LAK on r2SCAN geometries predicts that an O atom (bonded to 1 In, 1 Ga and 2 Zn at 1.82 to 2.14 Å) in amorphous In-Ga-Zn oxide (In:Ga:Zn = 2:1:3) (defect-free, quenched sample 5) (remark: such values missed their lab check; a learned potential made the glass) has a C_Q (e²qQ/h) of ¹⁷O of -1.78 MHz. r2SCAN gives an O atom (bonded to 1 In and 2 Zn; 3.19 Å from the defect) at an O vacancy (charge 0; the missing O was bonded to 1 In and 3 Zn; nearest metals Zn at 1.8 Å, Zn at 1.9 Å, In at 2.2 Å, Zn at 2.8 Å and Zn at 3.4 Å) in amorphous indium-zinc oxide (1:3 In:Zn) (remark: such values missed their lab check; a learned potential made the glass) a C_Q (e²qQ/h) of ¹⁷O of 4.11 MHz and a quadrupole asymmetry parameter η of 0.80. LAK on r2SCAN geometries gives an O atom (bonded to 4 Zn; 3.73 Å from the defect) at an O vacancy holding one H (charge +1; as H on metal; the missing O was bonded to 4 Zn; nearest metals Zn at 1.8 Å, Zn at 1.9 Å, Zn at 2.6 Å, Zn at 2.7 Å and Zn at 3.1 Å) in amorphous Ga-Zn oxide (Ga:Zn = 1:5) (remark: such values missed their lab check; a learned potential made the glass) a C_Q (e²qQ/h) of ¹⁷O of -2.37 MHz. r2SCAN predicts that an O atom (bonded to 2 In and 2 Ga; 2.93 Å from the defect) at interstitial H (charge -1; as a hydroxyl; nearest metals Ga at 2.4 Å, In at 2.7 Å, Ga at 2.8 Å, Ga at 3.0 Å and Ga at 3.0 Å) in amorphous InGaZnO_x (In/Ga/Zn molar ratio 3/2/1) (remark: such values missed their lab check; a learned potential made the glass; metals trap two of the electrons, and in HSE06 such forms are almost never as stable as charge +1) has a C_Q (e²qQ/h) of ¹⁷O of 2.74 MHz and a quadrupole asymmetry parameter η of 0.34. r2SCAN gives an O atom (bonded to 1 In and 2 Ga; 2.65 Å from the defect) at an O vacancy holding two H (charge 0; as two H on metals; the missing O was bonded to 3 Ga; nearest metals Ga at 1.9 Å, Ga at 2.3 Å, Ga at 2.7 Å, Ga at 3.0 Å and Ga at 3.3 Å) in amorphous In-Ga oxide (In:Ga = 1:2) (remark: such values missed their lab check; a learned potential made the glass; includes a lasting rearrangement of the glass) a C_Q (e²qQ/h) of ¹⁷O of 5.69 MHz and a quadrupole asymmetry parameter η of 0.18. r2SCAN gives an O atom (bonded to 1 In and 2 Zn; to 2 In and 2 Zn without the defect; 3.81 Å from the defect) at an O vacancy holding one H (charge +1; as H on metal; the missing O was bonded to 2 In and 1 Zn; nearest metals Zn at 1.8 Å, In at 2.0 Å, In at 2.3 Å, In at 3.2 Å and Zn at 3.5 Å) in amorphous In-Zn oxide (In:Zn = 1:2) (remark: such values missed their lab check; a learned potential made the glass) a C_Q (e²qQ/h) of ¹⁷O of 3.41 MHz and a quadrupole asymmetry parameter η of 0.72. r2SCAN predicts that an O atom (bonded to 4 Zn; 3.21 Å from the defect) at an O vacancy (charge 0; the missing O was bonded to 1 In and 3 Zn; nearest metals Zn at 1.7 Å, In at 1.8 Å, Zn at 2.1 Å, Zn at 2.2 Å and Zn at 3.2 Å) in amorphous indium-zinc oxide (1:5 In:Zn) (remark: such values missed their lab check; a learned potential made the glass; includes a lasting rearrangement of the glass) has a C_Q (e²qQ/h) of ¹⁷O of 1.47 MHz and a quadrupole asymmetry parameter η of 0.31. LAK on r2SCAN geometries predicts that an O atom (bonded to 4 In; 2.85 Å from the defect) at interstitial H (charge -1; as H on metal; nearest metals In at 1.8 Å, In at 2.6 Å, In at 2.9 Å, In at 3.0 Å and In at 3.1 Å) in amorphous InGaZnO_x (In/Ga/Zn molar ratio 10/1/1) (remark: such values missed their lab check; a learned potential made the glass; the structure isn't a minimum in HSE06; usually not the lowest form at this charge) has a C_Q (e²qQ/h) of ¹⁷O of 3.17 MHz. r2SCAN predicts that an O atom (bonded to 2 In and 1 Ga; 2.69 Å from the defect) at interstitial H (charge -1; as H on metal; nearest metals Ga at 1.6 Å, In at 2.1 Å, Ga at 3.0 Å, Ga at 3.1 Å and Ga at 3.4 Å) in amorphous indium-gallium oxide (2:1 In:Ga) (remark: such values missed their lab check; a learned potential made the glass; usually not the lowest form at this charge) has a C_Q (e²qQ/h) of ¹⁷O of 4.59 MHz and a quadrupole asymmetry parameter η of 0.14. LAK on r2SCAN geometries predicts that an O atom (bonded to 1 In, 1 Ga and 2 Zn; 3.61 Å from the defect) at interstitial H (charge +1; as a hydroxyl; nearest metals Zn at 2.4 Å, Zn at 2.5 Å, In at 2.6 Å, Ga at 2.6 Å and Ga at 2.8 Å) in amorphous InGaZnO_x (In/Ga/Zn molar ratio 4/1/1) (remark: such values missed their lab check; a learned potential made the glass) has a C_Q (e²qQ/h) of ¹⁷O of -2.75 MHz. HSE06 on r2SCAN geometries gives an O atom (bonded to 1 Ga and 3 Zn; 3.65 Å from the defect) at interstitial H (charge -1; as H on metal; nearest metals Zn at 1.6 Å, Ga at 1.8 Å, In at 2.8 Å, In at 3.1 Å and In at 3.3 Å) in amorphous InGaZnO_x (In/Ga/Zn molar ratio 2/1/2) (remark: such values missed their lab check; a learned potential made the glass; usually not the lowest form at this charge; the sign means little, as η is near 1) a C_Q (e²qQ/h) of ¹⁷O of 2.67 MHz. LAK on r2SCAN geometries gives an O atom (bonded to 1 In, 1 Ga and 1 Zn; to 1 In, 1 Ga and 2 Zn without the defect; 3.25 Å from the defect) at an O vacancy with one H 4.2 Å away (charge -1; as H on metal; the missing O was bonded to 2 In and 2 Ga; the metals nearest to the vacant site are In at 1.6 Å, Zn at 1.8 Å, Ga at 1.9 Å, Ga at 3.1 Å and Ga at 3.6 Å) in amorphous InGaZnO_x (In/Ga/Zn molar ratio 2/3/1) (remark: such values missed their lab check; a learned potential made the glass; it may ionize in a larger cell; metals trap two of the electrons, and in HSE06 such forms are almost never as stable as charge +1) a C_Q (e²qQ/h) of ¹⁷O of 5.40 MHz. LAK on r2SCAN geometries predicts that an O atom (bonded to 2 In and 2 Zn; 3.16 Å from the defect) at interstitial H (charge -1; as H on metal; nearest metals Zn at 1.7 Å, In at 1.9 Å, In at 2.7 Å, In at 3.1 Å and In at 3.2 Å) in amorphous indium-zinc oxide (2:1 In:Zn) (remark: such values missed their lab check; a learned potential made the glass; usually not the lowest form at this charge; the sign means little, as η is near 1) has a C_Q (e²qQ/h) of ¹⁷O of 1.94 MHz. r2SCAN gives an O atom (bonded to 3 In and 1 Zn; 3.31 Å from the defect) at an O vacancy with one H 2.3 Å away (charge -1; as H on metal; the missing O was bonded to 3 In and 1 Ga; the metals nearest to the vacant site are Ga at 1.8 Å, In at 2.1 Å, In at 2.3 Å, In at 2.7 Å and Zn at 3.0 Å) in amorphous In-Ga-Zn oxide (In:Ga:Zn = 3:1:2) (remark: such values missed their lab check; a learned potential made the glass; the structure isn't a minimum in HSE06; it may ionize in a larger cell; metals trap two of the electrons, and in HSE06 such forms are almost never as stable as charge +1) a C_Q (e²qQ/h) of ¹⁷O of 2.78 MHz and a quadrupole asymmetry parameter η of 0.60. r2SCAN predicts that an O atom (bonded to 3 In; 3.39 Å from the defect) at interstitial H (charge -1; as a hydroxyl; nearest metals In at 2.6 Å, In at 2.6 Å, In at 2.9 Å, In at 3.2 Å and In at 3.5 Å) in amorphous indium-gallium oxide (3:1 In:Ga) (remark: such values missed their lab check; a learned potential made the glass; metals trap two of the electrons, and in HSE06 such forms are almost never as stable as charge +1) has a C_Q (e²qQ/h) of ¹⁷O of 6.79 MHz and a quadrupole asymmetry parameter η of 0.46. r2SCAN gives an O atom (bonded to 3 Ga; 3.18 Å from the defect) at interstitial H (charge -1; as a hydroxyl; nearest metals Ga at 2.4 Å, Ga at 2.5 Å, Ga at 2.8 Å, Ga at 3.0 Å and Ga at 3.2 Å) in amorphous gallium-zinc oxide (5:1 Ga:Zn) (remark: such values missed their lab check; a learned potential made the glass; metals trap two of the electrons; includes a lasting rearrangement of the glass) a C_Q (e²qQ/h) of ¹⁷O of 5.49 MHz and a quadrupole asymmetry parameter η of 0.44. r2SCAN with semicore states gives an O atom (bonded to 3 Ga at 1.82 to 1.97 Å) in amorphous indium-gallium oxide (1:1 In:Ga) (defect-free, quenched sample 5) (remark: such values missed their lab check; a learned potential made the glass) a C_Q (e²qQ/h) of ¹⁷O of 4.69 MHz. r2SCAN gives an O atom (bonded to 4 In; to 3 In without the defect; 3.97 Å from the defect) at interstitial H (charge -1; as a hydroxyl; nearest metals In at 2.4 Å, In at 2.5 Å, In at 2.7 Å, In at 2.9 Å and In at 2.9 Å) in amorphous In₂O₃ (a-In₂O₃) (remark: such values missed their lab check; a learned potential made the glass; it may ionize in a larger cell; metals trap two of the electrons, and in HSE06 such forms are almost never as stable as charge +1; includes a lasting rearrangement of the glass) a C_Q (e²qQ/h) of ¹⁷O of 3.22 MHz and a quadrupole asymmetry parameter η of 0.85. r2SCAN predicts that an O atom (bonded to 1 Ga and 3 Zn; 3.01 Å from the defect) at interstitial H (charge +1; as a hydroxyl; nearest metals Ga at 2.4 Å, Zn at 2.7 Å, Ga at 2.8 Å, Zn at 2.8 Å and Ga at 3.4 Å) in amorphous gallium-zinc oxide (1:1 Ga:Zn) (remark: such values missed their lab check; a learned potential made the glass) has a C_Q (e²qQ/h) of ¹⁷O of 2.53 MHz and a quadrupole asymmetry parameter η of 0.62. r2SCAN gives an O atom (bonded to 3 In and 1 Zn; 3.80 Å from the defect) at interstitial H (charge -1; as H on metal; nearest metals In at 1.8 Å, Zn at 2.6 Å, In at 3.1 Å, Zn at 3.1 Å and Zn at 3.1 Å) in amorphous In-Zn oxide (In:Zn = 1:1) (remark: such values missed their lab check; a learned potential made the glass; usually not the lowest form at this charge; the sign means little, as η is near 1) a C_Q (e²qQ/h) of ¹⁷O of 1.46 MHz and a quadrupole asymmetry parameter η of 0.99. r2SCAN gives an O atom (bonded to 3 Ga; 3.39 Å from the defect) at interstitial H (charge +1; as a hydroxyl; nearest metals Ga at 2.3 Å, Ga at 2.5 Å, In at 2.8 Å, Ga at 2.8 Å and In at 3.3 Å) in amorphous In-Ga oxide (In:Ga = 1:5) (remark: such values missed their lab check; a learned potential made the glass; includes a lasting rearrangement of the glass) a C_Q (e²qQ/h) of ¹⁷O of 4.02 MHz and a quadrupole asymmetry parameter η of 0.67. r2SCAN predicts that an O atom (bonded to 2 In and 2 Zn; 2.68 Å from the defect) at an O vacancy with one H 4.2 Å away (charge -1; as H on metal; the missing O was bonded to 2 In, 1 Ga and 1 Zn; the metals nearest to the vacant site are In at 1.6 Å, In at 2.0 Å, Zn at 2.2 Å, Ga at 3.3 Å and Ga at 3.4 Å) in amorphous InGaZnO₄ (a-InGaZnO₄) (remark: such values missed their lab check; a learned potential made the glass; metals trap two of the electrons, and in HSE06 such forms are almost never as stable as charge +1; the sign means little, as η is near 1) has a C_Q (e²qQ/h) of ¹⁷O of -2.50 MHz and a quadrupole asymmetry parameter η of 1. r2SCAN gives an O atom (bonded to 4 In; 1.95 Å from the defect) at interstitial H (charge +1; as a hydroxyl; nearest metals In at 2.6 Å, In at 2.8 Å, In at 2.9 Å, In at 2.9 Å and In at 3.1 Å) in amorphous indium-zinc oxide (5:1 In:Zn) (remark: such values missed their lab check; a learned potential made the glass) a C_Q (e²qQ/h) of ¹⁷O of 1.80 MHz and a quadrupole asymmetry parameter η of 0.23. LAK on r2SCAN geometries predicts that an O atom (bonded to 3 Ga; 2.74 Å from the defect) at an O vacancy (charge +2; the missing O was bonded to 3 Ga; nearest metals Ga at 2.1 Å, Ga at 2.2 Å, Ga at 3.0 Å, Ga at 3.1 Å and Ga at 3.3 Å) in amorphous Ga₂O₃ (a-Ga₂O₃) (remark: such values missed their lab check; a learned potential made the glass) has a C_Q (e²qQ/h) of ¹⁷O of 3.91 MHz. r2SCAN gives an O atom (bonded to 1 In and 3 Zn; 3.65 Å from the defect) at interstitial H (charge -1; as a hydroxyl; nearest metals Zn at 2.5 Å, In at 2.6 Å, Zn at 2.9 Å, In at 2.9 Å and Zn at 3.4 Å) in amorphous InGaZnO_x (In/Ga/Zn molar ratio 1/1/4) (remark: such values missed their lab check; a learned potential made the glass; metals trap two of the electrons, and in HSE06 such forms are almost never as stable as charge +1; includes a lasting rearrangement of the glass) a C_Q (e²qQ/h) of ¹⁷O of 1.35 MHz and a quadrupole asymmetry parameter η of 0.61. r2SCAN with semicore states predicts that an O atom (bonded to 1 Ga and 3 Zn at 1.90 to 2.12 Å) in amorphous gallium-zinc oxide (1:2 Ga:Zn) (defect-free, quenched sample 6) (remark: such values missed their lab check; a learned potential made the glass; the sign means little, as η is near 1) has a C_Q (e²qQ/h) of ¹⁷O of -2.77 MHz. r2SCAN predicts that an O atom (bonded to 1 Ga and 2 Zn; 2.46 Å from the defect) at interstitial H (charge -1; as H on metal; nearest metals Zn at 1.6 Å, Zn at 1.8 Å, Ga at 2.5 Å, Zn at 3.1 Å and In at 3.2 Å) in amorphous InGaZnO_x (In/Ga/Zn molar ratio 1/3/6) (remark: such values missed their lab check; a learned potential made the glass; usually not the lowest form at this charge) has a C_Q (e²qQ/h) of ¹⁷O of -3.74 MHz and a quadrupole asymmetry parameter η of 0.33. HSE06 on r2SCAN geometries gives an O atom (bonded to 3 In; to 4 In without the defect; 2.36 Å from the defect) at an O vacancy holding one H (charge +1; as H on metal; the missing O was bonded to 3 In; nearest metals In at 1.9 Å, In at 2.1 Å, In at 2.3 Å, In at 3.1 Å and Ga at 3.3 Å) in amorphous InGaZnO_x (In/Ga/Zn molar ratio 2/1/1) (remark: such values missed their lab check; a learned potential made the glass) a C_Q (e²qQ/h) of ¹⁷O of 6.04 MHz. r2SCAN gives an O atom (bonded to 2 In and 2 Ga; 3.71 Å from the defect) at interstitial H (charge -1; as a hydroxyl; nearest metals Ga at 2.5 Å, Ga at 2.6 Å, In at 2.8 Å, Ga at 2.8 Å and Ga at 3.6 Å) in amorphous In-Ga-Zn oxide (In:Ga:Zn = 1:4:1) (remark: such values missed their lab check; a learned potential made the glass; metals trap two of the electrons, and in HSE06 such forms are almost never as stable as charge +1) a C_Q (e²qQ/h) of ¹⁷O of 3.94 MHz and a quadrupole asymmetry parameter η of 0.33. LAK on r2SCAN geometries gives an O atom (bonded to 1 In and 2 Ga; 3.02 Å from the defect) at an O vacancy (charge 0; the missing O was bonded to 3 In and 1 Zn; nearest metals In at 1.8 Å, In at 2.1 Å, Zn at 2.4 Å, In at 2.4 Å and Ga at 2.9 Å) in amorphous InGaZnO_x (In/Ga/Zn molar ratio 3/1/1) (remark: such values missed their lab check; a learned potential made the glass) a C_Q (e²qQ/h) of ¹⁷O of 4.55 MHz. LAK on r2SCAN geometries predicts that an O atom (bonded to 1 In and 2 Ga at 1.81 to 2.17 Å) in amorphous InGaZnO_x (In/Ga/Zn molar ratio 1/3/2) (defect-free, quenched sample 6) (remark: such values missed their lab check; a learned potential made the glass) has a C_Q (e²qQ/h) of ¹⁷O of 4.46 MHz.